[RPBE] AlCuEr2 (Fm-3m, cubic), (110) facet: adsorption energy of atomic nitrogen at the GGA-RPBE level = -1.37 eV